Simulation summary

When an O atom (neighbours Zn at 1.81 Å (which has 3 O), Ga at 1.83 Å (4 O), In at 2.10 Å (4 O); 3.99 Å from the defect) at an O vacancy holding one H (charge +1; as H on metal; the missing O was bonded to 2 In and 1 Ga; nearest metals In at 2.0 Å, Ga at 2.0 Å, In at 2.1 Å, Ga at 3.0 Å and In at 3.5 Å) in underdense amorphous InGaZnO4 of density 5.24 g/cm³ is calculated with LAK on r2SCAN geometries (remark: such values missed their lab check; a learned potential made the glass), the oxygen-17 quadrupolar coupling C_Q is 5.34 MHz and the asymmetry parameter η of the electric field gradient tensor is 0.13.
We ran HSE06 on r2SCAN geometries on an O atom (bonded to 2 In, 1 Ga and 1 Zn; 3.25 Å from the defect) at an O vacancy (charge +2; the missing O was bonded to 2 In, 1 Ga and 1 Zn; nearest metals In at 2.2 Å, Ga at 2.3 Å, In at 2.3 Å, Zn at 2.9 Å and Zn at 3.4 Å) in amorphous mixed oxide of indium, gallium and zinc in the atomic proportions 2:1:3 (remark: such values missed their lab check; a learned potential made the glass; includes a lasting rearrangement of the glass) and found that its oxygen-17 quadrupolar coupling C_Q is 1.81 MHz.